compound, case, method, remark, forward reaction barrier from the adsorbed state [eV], ΔE‡ measured from the infinitely separated reactants [eV], reverse barrier from the adsorbed products [eV], "maximum uphill energy along the full pathway through desorption, from any state to any later one [eV]"
otherwise bare AlN(10-10), "reaction NH3(g) + H* → NH2* + H2(g) (exchange with a surface group; the molecule's H atom bonds to the surface group's H atom, and the rest of the molecule stays on the surface) at a surface Al atom, slab model with a 1.23 nm² lateral cell", r2SCAN+rVV10, not checked against measurements; a higher saddle may lie on the way; the barrier may be largely the molecule's release from another site; the saddle covers only a later part of the step; the saddle may be that of another motion, 1.05, -1.05, 0.04, 1.29